Compound & Symmetry & Functional & Remark & Highest-frequency Γ mode without LO–TO splitting [1/cm] \\
\hline
alpha-Ta2C & P-3m1 & GGA-PBEsol & without LO-TO splitting & 669 \\